Relaxed structures from a DFT study of interstitial O near the interface of orthorhombic Hf0.5Zr0.5O2(100) on amorphous SiO2

They can include metastable forms and reference structures, such as a clean host or a free molecule. Learned potentials proposed many of the starting structures, and made any amorphous part.

A periodic cell (Hf25O175Si37Zr25, charge -1, net moment 1 μB), relaxed in r2SCAN:
262
Lattice="11.3069 0 0 0.0483 11.343 0 0 0 25.8547" pbc="T T T"
O 9.691 7.979 0.035
O 6.472 1.179 0.114
O 2.867 6.001 0.144
O 11.252 10.226 0.061
O 4.909 7.635 0.204
O 0.351 6.766 0.306
O 7.22 8.774 0.311
O 9.346 1.96 0.413
O 4.892 4.152 0.367
O 2.49 10.931 0.366
Zr 2.433 1.834 0.944
Zr 9.094 4.085 0.913
Hf 1.085 4.965 0.945
Hf 3.591 9.309 1.065
Zr 6.861 10.779 1.11
Zr 11.318 8.57 1.213
Hf 5.947 2.818 1.311
Zr 4.635 5.843 1.297
Hf 10.473 0.575 1.416
Hf 8.237 7.38 1.421
O 4.247 1.632 1.786
O 10.925 3.714 1.844
O 8.785 10.726 1.829
O 6.589 6.183 1.853
O 1.898 8.448 1.883
O 5.375 10.077 2.346
O 0.942 1.072 2.441
O 2.032 3.396 2.443
O 7.691 3.344 2.461
O 8.897 5.614 2.597
O 9.933 7.92 2.58
O 6.525 1.03 2.7
O 3.178 5.581 2.651
O 4.187 7.904 2.657
O 11.051 10.214 2.702
O 0.704 6.152 2.935
O 5.277 4.066 3.004
O 3.04 10.714 3.016
O 9.81 1.603 3.123
O 7.528 8.57 3.053
Zr 4.643 0.513 3.567
Zr 0.257 2.845 3.602
Zr 7.065 5.123 3.647
Zr 2.44 7.329 3.618
Zr 9.269 9.686 3.731
Hf 5.674 8.602 3.937
Hf 7.963 1.818 4.004
Hf 3.438 4.068 4.003
Hf 10.308 6.301 4.012
Hf 1.276 10.878 3.967
O 3.512 1.97 4.453
O 10.343 4.238 4.524
O 5.818 6.535 4.48
O 1.257 8.792 4.501
O 8.098 11.102 4.539
O 0.526 1.271 5.027
O 5.082 10.346 5.013
O 7.305 3.56 5.073
O 2.768 5.81 5.124
O 9.587 8.085 5.081
O 1.688 3.55 5.236
O 8.475 5.831 5.232
O 6.189 1.305 5.316
O 3.947 8.091 5.257
O 10.724 10.379 5.278
O 4.688 4.248 5.721
O 0.2 6.519 5.725
O 6.962 8.817 5.7
O 2.478 11.07 5.72
O 9.179 2.018 5.764
Zr 2.326 1.795 6.271
Zr 9.118 4.086 6.296
Zr 4.589 6.351 6.268
Zr 0.091 8.63 6.269
Zr 6.864 10.899 6.278
Hf 10.382 0.633 6.6
Hf 8.134 7.431 6.59
Hf 3.671 9.681 6.599
Hf 5.874 2.884 6.653
Hf 1.381 5.132 6.653
O 6.441 6.23 7.114
O 1.946 8.558 7.132
O 4.154 1.735 7.184
O 10.964 3.976 7.171
O 8.692 10.837 7.178
O 0.836 1.135 7.601
O 7.636 3.44 7.733
O 3.159 5.66 7.703
O 9.903 7.963 7.656
O 5.415 10.243 7.662
O 11.054 10.22 7.829
O 2.01 3.393 7.945
O 8.795 5.695 7.851
O 4.297 7.986 7.865
O 6.546 1.164 7.98
O 0.765 6.269 8.35
O 7.526 8.565 8.344
O 9.777 1.756 8.434
O 5.25 3.955 8.43
O 3.077 10.823 8.379
Zr 0.187 2.895 8.95
Zr 6.95 5.234 8.913
Zr 2.518 7.443 8.876
Zr 9.231 9.751 8.885
Zr 4.756 0.652 8.96
Hf 1.23 10.84 9.139
Hf 10.222 6.44 9.18
Hf 3.433 4.059 9.345
Hf 5.711 8.721 9.288
Hf 7.942 1.945 9.351
O 5.699 6.622 9.69
O 1.219 8.78 9.653
O 10.316 4.371 9.825
O 3.539 1.982 9.994
O 8.294 11.292 9.981
O 0.644 1.224 10.117
O 9.617 8.174 10.246
O 2.735 5.841 10.27
O 5.167 10.478 10.264
O 7.307 3.721 10.426
O 8.417 6 10.406
O 10.724 10.399 10.365
O 6.197 1.475 10.641
O 1.607 3.562 10.638
O 3.9 8.225 10.555
O 11.321 6.566 11.026
O 7.027 8.967 10.956
O 4.666 4.314 11.062
O 2.269 10.849 11.13
O 9.172 2.227 11.154
Zr 0.152 8.689 11.449
Zr 2.189 1.571 11.517
Zr 9.053 4.303 11.497
Zr 4.465 6.424 11.457
Hf 10.005 0.433 11.667
Zr 6.758 10.981 11.687
Hf 8.252 7.584 11.838
Hf 1.244 5.286 11.857
Hf 5.915 3.065 12.113
O 6.4 6.405 12.164
O 1.845 8.248 12.304
Hf 3.37 9.529 12.31
O 10.874 4.016 12.524
O 0.275 1.502 12.621
O 8.485 11.13 12.607
O 3.015 5.829 12.851
O 9.902 8.215 12.892
O 11.001 10.36 12.948
O 3.482 1.002 12.975
O 8.792 5.836 13.001
O 5.183 10.403 13.103
O 6.098 1.288 13.153
O 7.456 3.833 13.243
O 4.628 7.77 13.197
O 1.9 3.296 13.278
Si 0.286 2.893 13.418
O 7.309 8.317 13.544
O 4.539 3.435 13.589
Si 6.122 7.271 13.577
Si 4.805 0.52 13.791
O 0.801 5.875 13.787
Si 10.349 9.316 14.019
Si 7.82 5.181 14.148
O 2.717 9.884 14.182
Si 2.279 6.142 14.336
Si 3.167 3.525 14.393
O 6.498 6.052 14.626
O 0.311 8.746 14.83
O 11.04 2.709 14.878
O 9.216 9.653 15.125
O 2.889 4.901 15.19
O 2.538 7.461 15.21
Si 1.883 8.951 15.185
O 4.761 0.677 15.419
O 2.851 2.357 15.48
O 8.706 5.003 15.484
O 0.368 0.311 15.979
Si 11.064 1.783 16.2
Si 4.094 1.836 16.369
O 9.504 7.391 16.438
O 5.043 3.164 16.519
O 9.51 1.583 16.599
Si 9.209 8.985 16.616
Si 9.412 5.801 16.715
O 1.794 9.57 16.705
O 10.809 5.045 17.047
Si 0.555 10.512 17.15
O 0.537 2.653 17.319
O 7.486 3.091 17.29
O 7.777 9.204 17.398
O 10.453 9.707 17.392
Si 6.028 3.606 17.723
Si 8.683 2.186 17.847
O 3.68 1.406 17.882
Si 11.069 3.836 18.113
O 6.084 5.188 18.09
O 8.629 5.597 18.097
O 0.814 0.006 18.505
O 8.052 0.965 18.678
O 9.714 3.122 18.687
Si 7.056 8.959 18.864
O 5.555 2.79 19.034
Si 7.313 5.846 18.961
O 7.283 7.418 19.233
O 5.444 9.106 19.169
Si 4.26 1.875 19.346
O 0.636 4.354 19.339
O 1.265 6.925 19.687
O 7.788 9.973 19.886
Si 8.426 0.086 19.981
Si 0.3 10.969 19.976
O 4.746 0.576 20.148
O 0.537 9.39 20.067
O 10.053 11.279 20.074
O 3.282 2.682 20.373
O 7.433 5.116 20.383
Si 1.124 5.463 20.375
O 3.074 8.754 20.412
Si 1.537 8.258 20.576
Si 4.684 8.823 20.603
O 2.58 5.109 20.936
O 0.969 0.45 21.144
O 5.03 4.435 21.152
O 7.94 0.88 21.267
O 5.199 7.47 21.333
Si 3.542 3.929 21.419
Si 6.54 4.65 21.643
Si 4.697 0.189 21.729
O 0.136 5.563 21.656
O 5.068 9.96 21.695
O 7.165 3.272 22.142
O 1.057 7.965 22.098
O 3.253 0.438 22.34
Si 7.22 1.701 22.43
Si 1.685 0.66 22.565
O 5.737 1.071 22.586
O 6.478 5.77 22.809
Si 0.436 6.646 22.838
Si 5.456 7.029 22.88
O 3.375 3.673 23.014
O 1.388 2.143 23.142
O 4.068 6.702 23.622
O 8.111 1.559 23.746
O 10.389 6.796 23.693
O 6.194 8.194 23.746
O 1.249 10.914 23.671
O 1.609 6.215 23.842
Si 2.506 2.855 24.125
Si 2.817 6.955 24.663
O 3.308 1.732 24.942
O 2.64 8.483 25.157
Si 10.179 6.439 25.28
Si 5.885 8.642 25.253
Si 1.171 11.076 25.264
Si 7.982 1.647 25.351
O 8.449 11.233 25.416
O 1.87 3.583 25.48
O 10.684 4.794 25.511
O 5.21 10.079 25.568
O 7.497 3.278 25.687
O 0.595 1.198 25.768
O 8.626 5.895 25.806

A periodic cell (Hf25O175Si37Zr25), relaxed in r2SCAN:
262
Lattice="11.3069 0 0 0.0483 11.343 0 0 0 25.8547" pbc="T T T"
O 9.713 8.005 0.023
O 11.184 10.281 0.113
O 6.83 1.084 0.203
O 2.899 6.017 0.153
O 4.969 7.67 0.222
O 7.292 8.856 0.239
O 0.372 6.797 0.315
O 2.454 10.931 0.349
O 9.385 1.982 0.42
O 4.936 4.146 0.382
Zr 2.444 1.85 0.946
Hf 1.122 4.988 0.944
Zr 9.143 4.158 0.973
Hf 3.581 9.321 1.047
Zr 11.313 8.598 1.234
Hf 5.944 2.793 1.344
Zr 4.667 5.857 1.294
Zr 6.866 10.69 1.289
Hf 8.244 7.422 1.404
Hf 10.503 0.618 1.487
O 4.283 1.616 1.758
O 8.826 10.769 1.772
O 10.947 3.763 1.868
O 6.612 6.226 1.862
O 1.895 8.477 1.881
O 7.701 3.347 2.426
O 2.058 3.428 2.429
O 5.326 10.114 2.4
O 0.967 1.112 2.482
O 8.907 5.639 2.6
O 9.909 7.949 2.58
O 3.216 5.611 2.656
O 4.187 7.938 2.655
O 11.061 10.245 2.732
O 6.504 1.043 2.757
O 0.719 6.191 2.939
O 7.489 8.73 2.948
O 5.303 4.058 2.989
O 3.029 10.76 3.028
O 9.822 1.651 3.149
Zr 4.619 0.54 3.621
Zr 0.289 2.884 3.634
Zr 2.448 7.36 3.624
Zr 7.073 5.144 3.658
Zr 9.285 9.725 3.747
Hf 7.969 1.843 4.027
Hf 3.452 4.108 4.016
Hf 10.326 6.328 4.029
Hf 5.664 8.624 3.962
Hf 1.287 10.91 4.005
O 3.513 2.019 4.452
O 10.356 4.273 4.529
O 5.84 6.563 4.468
O 1.274 8.823 4.513
O 8.116 11.136 4.539
O 5.087 10.37 5.032
O 0.531 1.312 5.051
O 7.315 3.585 5.063
O 2.776 5.844 5.127
O 9.592 8.117 5.07
O 1.699 3.59 5.23
O 8.485 5.859 5.23
O 6.201 1.327 5.343
O 3.965 8.115 5.267
O 10.734 10.41 5.296
O 4.709 4.283 5.712
O 0.206 6.553 5.728
O 6.99 8.843 5.667
O 2.503 11.114 5.728
O 9.182 2.047 5.776
Zr 2.329 1.837 6.297
Zr 9.127 4.114 6.311
Zr 4.595 6.378 6.289
Zr 0.097 8.661 6.289
Zr 6.875 10.923 6.298
Hf 10.387 0.666 6.625
Hf 8.143 7.458 6.6
Hf 3.676 9.711 6.623
Hf 5.881 2.91 6.669
Hf 1.388 5.167 6.664
O 6.45 6.264 7.111
O 1.951 8.593 7.14
O 4.164 1.765 7.185
O 10.975 4.006 7.169
O 8.701 10.864 7.183
O 0.85 1.16 7.612
O 7.644 3.466 7.731
O 3.168 5.691 7.706
O 9.911 7.987 7.655
O 5.426 10.266 7.666
O 11.056 10.25 7.847
O 2.021 3.424 7.93
O 8.799 5.724 7.852
O 4.301 8.014 7.874
O 6.555 1.191 7.99
O 7.53 8.598 8.332
O 9.786 1.783 8.437
O 5.257 3.99 8.422
O 0.774 6.298 8.351
O 3.086 10.846 8.388
Zr 6.96 5.257 8.922
Zr 2.526 7.475 8.895
Zr 9.235 9.778 8.903
Zr 4.77 0.677 8.973
Zr 0.2 2.926 8.96
Hf 10.229 6.462 9.19
Hf 1.239 10.861 9.157
Hf 3.44 4.088 9.349
Hf 5.722 8.744 9.301
Hf 7.955 1.965 9.364
O 5.713 6.649 9.693
O 1.222 8.804 9.662
O 10.312 4.394 9.817
O 3.548 2.013 9.982
O 8.301 11.315 9.986
O 0.65 1.249 10.117
O 9.618 8.197 10.246
O 2.746 5.871 10.271
O 5.181 10.502 10.263
O 7.314 3.741 10.421
O 8.424 6.02 10.415
O 10.73 10.425 10.386
O 6.203 1.493 10.645
O 1.608 3.597 10.603
O 3.908 8.251 10.565
O 11.326 6.593 11.021
O 7.04 8.988 10.954
O 4.672 4.339 11.053
O 2.277 10.871 11.139
O 9.181 2.248 11.162
Zr 2.203 1.598 11.506
Zr 9.058 4.324 11.509
Zr 4.478 6.45 11.465
Zr 0.149 8.712 11.463
Hf 10.014 0.456 11.694
Zr 6.759 11 11.701
Hf 1.259 5.322 11.856
Hf 8.255 7.598 11.85
Hf 5.925 3.085 12.111
O 6.406 6.418 12.175
O 1.841 8.27 12.315
Hf 3.362 9.548 12.341
O 10.891 4.046 12.503
O 0.3 1.529 12.621
O 8.482 11.157 12.617
O 3.022 5.879 12.851
O 9.911 8.22 12.893
O 3.498 1.048 12.954
O 8.801 5.849 13.022
O 10.98 10.377 12.98
O 5.177 10.429 13.108
O 6.101 1.313 13.163
O 1.936 3.366 13.198
O 7.469 3.846 13.227
O 4.639 7.792 13.211
Si 0.33 2.936 13.389
O 7.31 8.339 13.539
O 4.576 3.501 13.583
Si 6.131 7.285 13.591
Si 4.801 0.549 13.791
O 0.807 5.914 13.779
Si 10.338 9.311 14.04
Si 7.828 5.178 14.162
O 2.7 9.92 14.204
Si 3.182 3.597 14.343
Si 2.28 6.198 14.339
O 6.52 6.07 14.639
O 0.305 8.759 14.85
O 11.175 2.78 14.873
O 9.183 9.568 15.143
O 2.902 4.951 15.174
O 2.534 7.507 15.229
Si 1.869 8.995 15.223
O 4.712 0.697 15.415
O 2.827 2.41 15.383
O 8.693 4.927 15.5
O 0.29 0.297 15.97
Si 11.086 1.814 16.158
Si 4.006 1.862 16.329
O 9.498 1.742 16.435
O 9.508 7.288 16.474
O 5.007 3.128 16.591
Si 9.19 8.878 16.625
O 1.749 9.618 16.741
Si 9.383 5.702 16.758
O 10.779 4.965 17.119
Si 0.464 10.518 17.165
O 0.562 2.607 17.328
O 7.752 9.036 17.406
O 10.407 9.639 17.399
O 7.424 2.922 17.455
O 3.405 1.459 17.776
Si 8.727 2.077 17.806
Si 5.962 3.419 17.866
O 8.554 5.454 18.107
Si 11.071 3.743 18.161
O 6.03 4.976 18.333
O 0.583 0.056 18.521
O 8.324 0.664 18.46
O 9.731 2.983 18.717
Si 7.039 8.791 18.864
O 5.428 2.456 19.063
Si 7.311 5.686 19.079
O 5.418 8.898 19.104
Si 3.981 1.741 19.275
O 7.306 7.272 19.316
O 0.637 4.245 19.397
O 1.192 6.84 19.676
O 4.078 0.274 19.922
O 7.677 9.885 19.872
Si 8.464 11.29 19.899
O 0.665 9.379 19.994
Si 0.229 10.914 20.013
O 9.973 11.006 20.313
O 3.192 2.642 20.386
Si 1.149 5.384 20.388
O 3.098 8.545 20.409
O 7.511 4.977 20.517
Si 1.534 8.17 20.541
Si 4.695 8.676 20.558
O 7.813 1.014 20.934
O 2.654 5.103 20.887
O 0.88 0.461 21.149
O 5.092 4.283 21.186
Si 3.559 3.881 21.404
O 5.267 7.386 21.354
Si 4.394 0.044 21.495
O 5.056 9.908 21.561
O 0.206 5.467 21.706
Si 6.571 4.541 21.761
O 5.389 1.222 21.96
Si 6.937 1.583 22.131
O 1.012 7.931 22.061
O 3.111 0.169 22.418
O 7.159 3.156 22.369
Si 1.576 0.603 22.585
Si 0.448 6.612 22.835
O 6.476 5.696 22.892
Si 5.49 6.988 22.911
O 3.349 3.671 23.003
O 1.395 2.103 23.16
O 7.268 0.722 23.499
O 4.095 6.686 23.646
O 10.4 6.776 23.689
O 6.199 8.201 23.744
O 1.058 10.912 23.703
O 1.624 6.237 23.858
O 8.583 1.213 23.973
Si 2.51 2.842 24.119
Si 2.841 6.96 24.663
O 3.334 1.743 24.952
O 2.686 8.49 25.156
Si 5.908 8.693 25.241
Si 10.21 6.462 25.282
Si 1.109 11.104 25.289
Si 8.052 1.903 25.364
O 1.882 3.589 25.476
O 10.708 4.815 25.53
O 7.505 3.404 25.598
O 5.239 10.121 25.625
O 0.596 1.24 25.81
O 8.658 5.924 25.826

A periodic cell (Hf25O175Si37Zr25), relaxed in r2SCAN:
262
Lattice="11.3069 0 0 0.0483 11.343 0 0 0 25.8547" pbc="T T T"
O 11.163 10.287 0.038
O 6.654 1.169 0.119
O 9.657 7.999 0.056
O 2.863 6.022 0.178
O 4.978 7.662 0.216
O 7.22 8.796 0.162
O 9.261 1.86 0.291
O 0.323 6.791 0.336
O 4.875 4.149 0.399
O 2.411 10.94 0.391
Zr 2.418 1.852 0.947
Zr 9.12 4.114 0.939
Hf 1.089 4.979 0.942
Hf 3.559 9.357 1.112
Zr 11.307 8.628 1.196
Zr 6.881 10.784 1.195
Zr 4.649 5.873 1.292
Hf 10.46 0.622 1.449
Hf 5.909 2.816 1.357
Hf 8.279 7.349 1.467
O 4.254 1.615 1.768
O 10.926 3.67 1.811
O 8.793 10.756 1.835
O 6.606 6.189 1.866
O 1.861 8.443 1.898
O 7.701 3.341 2.426
O 2.037 3.427 2.436
O 5.363 10.088 2.358
O 0.948 1.096 2.461
O 8.919 5.621 2.584
O 9.958 7.925 2.592
O 6.503 1.051 2.718
O 3.239 5.596 2.681
O 4.171 7.926 2.655
O 11.048 10.247 2.691
O 0.722 6.1 2.946
O 5.301 4.025 3.022
O 7.51 8.626 2.963
O 3.034 10.71 3.004
O 9.798 1.639 3.118
Zr 4.631 0.516 3.597
Zr 0.277 2.863 3.618
Zr 2.435 7.33 3.628
Zr 7.063 5.12 3.667
Zr 9.277 9.707 3.738
Hf 5.667 8.604 3.943
Hf 7.959 1.825 4.019
Hf 3.441 4.081 4.024
Hf 10.336 6.304 4.037
Hf 1.274 10.889 3.98
O 3.503 1.978 4.443
O 10.342 4.243 4.515
O 5.828 6.539 4.467
O 1.253 8.801 4.503
O 8.097 11.113 4.533
O 0.52 1.288 5.03
O 5.078 10.346 5.014
O 7.307 3.561 5.067
O 2.765 5.818 5.138
O 9.586 8.095 5.077
O 1.694 3.559 5.237
O 8.483 5.834 5.222
O 6.186 1.305 5.324
O 3.955 8.092 5.255
O 10.726 10.393 5.273
O 4.696 4.256 5.721
O 0.206 6.527 5.728
O 6.978 8.82 5.665
O 2.485 11.082 5.71
O 9.175 2.022 5.763
Zr 2.321 1.803 6.287
Zr 9.12 4.089 6.309
Zr 4.587 6.358 6.286
Zr 0.088 8.643 6.281
Zr 6.864 10.9 6.29
Hf 10.378 0.643 6.616
Hf 8.137 7.436 6.595
Hf 3.666 9.684 6.61
Hf 5.871 2.885 6.668
Hf 1.386 5.138 6.672
O 6.445 6.235 7.106
O 1.944 8.563 7.132
O 4.152 1.74 7.182
O 10.965 3.979 7.167
O 8.693 10.839 7.173
O 0.839 1.137 7.604
O 7.637 3.442 7.73
O 3.165 5.663 7.71
O 9.906 7.964 7.654
O 5.414 10.243 7.658
O 8.795 5.699 7.849
O 11.05 10.228 7.833
O 2.009 3.4 7.946
O 4.294 7.989 7.863
O 6.543 1.167 7.982
O 7.523 8.573 8.326
O 9.777 1.761 8.43
O 5.25 3.956 8.43
O 0.767 6.271 8.353
O 3.074 10.825 8.376
Zr 6.953 5.234 8.922
Zr 2.519 7.447 8.891
Zr 9.228 9.753 8.895
Zr 4.757 0.654 8.971
Zr 0.189 2.898 8.963
Hf 10.222 6.44 9.19
Hf 1.23 10.84 9.153
Hf 5.712 8.72 9.294
Hf 7.942 1.944 9.361
Hf 3.435 4.058 9.359
O 5.702 6.623 9.686
O 1.214 8.781 9.653
O 10.315 4.371 9.826
O 3.536 1.982 9.993
O 8.29 11.291 9.974
O 0.638 1.227 10.122
O 9.615 8.174 10.244
O 2.734 5.842 10.272
O 5.165 10.477 10.263
O 7.308 3.721 10.426
O 8.419 5.998 10.409
O 10.722 10.4 10.373
O 3.901 8.224 10.549
O 6.196 1.474 10.641
O 1.608 3.562 10.637
O 7.032 8.967 10.945
O 11.318 6.565 11.029
O 4.668 4.315 11.062
O 2.267 10.851 11.13
O 9.173 2.225 11.155
Zr 2.188 1.571 11.527
Zr 9.052 4.302 11.508
Zr 4.463 6.425 11.462
Zr 0.15 8.688 11.46
Hf 10.012 0.433 11.681
Zr 6.757 10.979 11.694
Hf 8.252 7.583 11.845
Hf 1.242 5.286 11.868
Hf 5.915 3.065 12.124
O 6.397 6.407 12.164
O 1.848 8.245 12.297
Hf 3.37 9.531 12.321
O 10.874 4.012 12.53
O 0.28 1.501 12.63
O 8.483 11.129 12.604
O 3.017 5.828 12.854
O 9.902 8.212 12.896
O 3.486 1.001 12.973
O 8.79 5.835 13.008
O 10.994 10.355 12.961
O 5.185 10.405 13.107
O 6.101 1.288 13.155
O 7.458 3.836 13.245
O 4.627 7.775 13.193
O 1.903 3.299 13.274
Si 0.29 2.893 13.43
O 7.304 8.324 13.537
O 4.54 3.436 13.591
Si 6.12 7.274 13.579
Si 4.808 0.522 13.797
O 0.804 5.875 13.791
Si 10.347 9.306 14.034
Si 7.82 5.181 14.159
O 2.712 9.885 14.182
Si 2.283 6.142 14.342
Si 3.167 3.526 14.396
O 6.498 6.057 14.627
O 0.316 8.736 14.831
O 11.061 2.708 14.893
O 9.213 9.627 15.143
O 2.891 4.9 15.193
O 2.549 7.462 15.208
Si 1.886 8.947 15.189
O 4.762 0.685 15.423
O 2.846 2.354 15.475
O 8.699 4.994 15.498
O 0.36 0.299 15.995
Si 11.06 1.774 16.212
Si 4.087 1.84 16.373
O 9.524 7.365 16.448
O 5.026 3.173 16.535
O 9.497 1.587 16.586
Si 9.219 8.955 16.635
Si 9.408 5.781 16.737
O 1.8 9.561 16.707
O 10.796 5.012 17.072
Si 0.559 10.497 17.16
O 0.526 2.626 17.348
O 7.472 3.093 17.292
O 7.791 9.149 17.432
O 10.46 9.686 17.404
Si 6.017 3.602 17.741
Si 8.663 2.173 17.836
O 3.659 1.404 17.879
Si 11.052 3.805 18.141
O 6.078 5.178 18.14
O 8.619 5.595 18.119
O 0.878 11.313 18.524
O 8.022 0.94 18.646
O 9.69 3.092 18.701
Si 7.056 8.924 18.893
O 5.546 2.767 19.043
Si 7.316 5.823 19.009
O 5.435 9.063 19.154
Si 4.241 1.863 19.342
O 7.289 7.393 19.317
O 0.608 4.32 19.377
O 1.217 6.901 19.696
O 7.754 9.975 19.905
Si 8.405 0.084 19.958
Si 0.277 10.952 19.982
O 10.032 11.285 20.046
O 4.712 0.553 20.136
O 0.475 9.37 20.11
O 3.27 2.672 20.377
O 7.446 5.057 20.419
Si 1.107 5.441 20.394
O 3.028 8.751 20.351
Si 1.504 8.242 20.568
Si 4.636 8.795 20.565
O 2.578 5.103 20.939
O 0.938 0.442 21.151
O 7.947 0.921 21.236
O 5.036 4.401 21.173
O 5.103 7.428 21.307
Si 3.536 3.917 21.418
Si 4.664 0.157 21.71
Si 6.538 4.627 21.682
O 0.137 5.541 21.691
O 5.011 9.925 21.668
O 1.087 7.941 22.111
O 3.232 0.43 22.347
O 7.14 3.26 22.267
Si 7.202 1.663 22.425
Si 1.664 0.663 22.561
O 5.728 1.02 22.565
O 6.456 5.792 22.81
Si 0.434 6.641 22.851
Si 5.396 7.021 22.851
O 3.371 3.668 23.018
O 1.375 2.147 23.145
O 4.044 6.671 23.65
O 10.384 6.823 23.706
O 6.079 8.258 23.67
O 1.213 10.935 23.682
O 8.085 1.427 23.766
O 1.58 6.211 23.891
Si 2.498 2.855 24.122
Si 2.798 6.958 24.682
O 3.29 1.728 24.951
O 2.655 8.485 25.182
Si 5.758 8.734 25.153
Si 7.903 1.94 25.259
Si 10.18 6.46 25.287
O 7.745 9.975 25.271
Si 1.114 11.122 25.267
O 1.874 3.597 25.479
O 10.688 4.809 25.515
O 7.459 3.457 25.619
O 5.095 10.119 25.615
O 0.568 1.249 25.788
O 8.641 5.901 25.825
